DFT results

| compound | space group | system | method | remark | result |
|---|---|---|---|---|---|
| Al monovacancy on the mixed Al–Li termination of L1_2-ordered Al3Li(110) | - | top atoms shifted to the lowest form found in the cut's own cell | DFT (PBEsol) | not checked against measurements; this form of the face wouldn't be stable in equilibrium | effective energy of formation at 300 °C with respect to the bulk stoichiometric crystal 0.09 eV |
| TiSi2 | Fddd | paired Ti and Si vacancies, with a the shortest axis and c the longest | DFT (PBEsol) | the same calculation in r2SCAN missed its lab check on diffusion in compounds | effective formation energy at 300 °C and exact stoichiometry 4.73 eV |
| amorphous InGaZnO4 of low density (4.75 g/cm³) | - | In atom (neighbours O at 2.08, 2.09, 2.12 and 2.50 Å; H at 1.92 Å; nearest metal Ga at 3.21 Å; 1.92 Å from the defect) at an O vacancy holding one H (charge +1; as H on metal; the missing O was bonded to 3 In; nearest metals In at 2.2 Å, In at 2.2 Å, In at 3.0 Å, Zn at 3.2 Å and In at 3.7 Å) | HSE06 ΔSCF on r²SCAN geometries | not checked against measurements; a learned potential made the glass; without the cell's charged background, about 0.2 eV higher per unit of positive charge | In 3d chemical shift in binding energy, referenced to the average of all In sites in the defect-free film 0.37 eV |
| interstitial H near the interface of amorphous HfO2 on amorphous SiO2 | - | 2.5 Å into the amorphous SiO2 from interface 2, bonded to 1 O at charge +1, bonded to 1 Si at charge -1 | DFT (r2SCAN) | one site in one model; includes a wider rearrangement of the stack; not converged with the cell's size; the same calculation in HSE06 missed its lab check | (+1/-1) charge transition level above the a-HfO2 VBM 2.79 eV |
| Co | P6_3/mmc | P randomly substituted for Co, 3.1 per 100 lattice sites, begun with parallel moments, atoms at rest, averaged over directions | r²SCAN + Kubo-Greenwood on PBEsol geometries | not checked against measurements; this functional tends to overestimate metals' moments | residual resistivity ρ_↑ of the spin channel parallel to the initial magnetic moments 52 μΩ·cm; single-spin-channel residual resistivity ρ0 (spin antiparallel to the initial magnetisation) 92 μΩ·cm |
| shorted metal-insulator-metal capacitor with WSi2(110) electrodes and a wurtzite GaN(0001) dielectric | - | 8 cation planes thick, tetragonal WSi2 strained to fit the film, abrupt single-domain model, at the interface that the polarization points toward | r²SCAN+rVV10 | not checked against measurements; the electrode is strained by up to 6.1%; an electrode reconstructed | interlayer spacing between the last cation layer of the film and the first electrode layer 2.46 Å; rumpling of the electrode's first atomic plane 0.39 Å; Q_Bader/A of the electrode's nearer half -0.86 e/nm²; average Bader charge per N atom in the film's outermost N layer -1.57 e; greatest out-of-plane protrusion of the film's N atoms past its interfacial cation layer -0.62 Å |
| amorphous HfO2 surface bearing 6.7 OH groups per nm² | - | reaction O-H* + HfCp(NMe2)3 → O-Hf(C5H5)(NMe2)2* + HNMe2 (HfCp(NMe2)3 = (cyclopentadienyl)tris(dimethylamido)hafnium) at a full inhibitor layer of HCOOH (bound by HCOOH + OH* → CHO2* + H2O; 6.7 per nm²), less one molecule per cell,, 1.19 nm² cell | ωB97M-V//r²SCAN+rVV10 | not checked against measurements; a lower path may exist; a surface atom is drawn up, over an unknown barrier; one patch of a glass that a learned potential made; other bonds change too; the top may be a constrained point on the way into the layer | energy of the transition state with respect to the separated reactants 0.91 eV; transition-state energy difference between the inhibited and uninhibited surfaces (inhibited − uninhibited, each at its best site) 2.72 eV |
| amorphous hydrogenated silicon carbonitride (a-SiCN:H) containing 39 at.% hydrogen (Si36N22C28H54 model) | - | reaction Si-CH3 + H2S → Si-SH + CH4 of one molecule with one Si-CH3 bond, at one 1.88 Å bond picked for a low transition state, with the attacked Si bonded to 1 N and 3 C, and the leaving C to 3 H and 1 Si at angles of 106°, 112° and 116° to the bond | transition-state theory on r²SCAN+rVV10 | not checked against measurements; the glass is a bond-switching model; may be several orders of magnitude too high; no tunnelling or back reaction | log10 of the rate constant in s⁻¹ from the pre-reaction complex at 25 °C -21.1; log10 of the rate in s⁻¹, normalized per bond, at the equilibrium gas loading for 1 bar and 25 °C -21.8 |
| Si(100)-(2×1) surface with every surface dimer terminated by one H per atom | - | etch step (*Si)2(*SiH)GeF + HF(g) → (*Si)(*SiH)GeF2 + *SiH (HF breaking the Ge-Si back bond; Ge in place of the reacting Si atom), 1.18 nm² cell | r²SCAN+rVV10 | this method missed its lab check on barriers | reaction barrier with respect to the adsorbed reactant 1.85 eV; ETS − E_separated reactants 1.29 eV; reverse activation barrier, Ea,rev 1.36 eV |
| HCl-adsorbed bixbyite In2O3(111) (3.4 HCl/nm², initially bare) | - | 1.78 nm² cell | r²SCAN+rVV10 | - | vacuum level offset between the modified and unmodified surfaces (modified minus unmodified), referenced to the bulk-like region of the slab 0.54 eV |
| Langmuir–Hinshelwood step cyclo[C(C(CH2)(CH3))CHCHC(CH2)CHCH](a) + O(a) → cyclo[C(C(CH)(CH3))CHCHC(CH2)CHCH](a) + OH(a) over Ru(0001) | - | - | harmonic transition-state theory on optB88-vdW//rev-vdW-DF2 | the same calculation in rev-vdW-DF2 missed its lab check on barriers | log10 k_fwd (s⁻¹ per site, unit coverages) at 200 °C -2.5; log10 k_fwd (s⁻¹ per site, unit coverages) at 300 °C 0.3; log10 k_fwd (s⁻¹ per site, unit coverages) at 400 °C 2.2; log10 of the reverse rate constant in s⁻¹ at 300 °C, per site at unit coverages 4.2 |
| amorphous 1:4:1 indium-gallium-zinc oxide | - | Ga atom (bonded to 6 O; to 4 O without the defect; 2.44 Å from the defect) at interstitial H (charge -1; as a hydroxyl; nearest metals Ga at 2.4 Å, Ga at 2.4 Å, Ga at 2.5 Å, In at 2.7 Å and In at 2.9 Å) | DFT (r2SCAN) | such values missed their lab check; a learned potential made the glass; metals trap two of the electrons, and in HSE06 such forms are almost never as stable as charge +1; includes a lasting rearrangement of the glass | ⁷¹Ga NMR quadrupolar coupling parameter C_Q 20.2 MHz; quadrupole asymmetry parameter η 0.67 |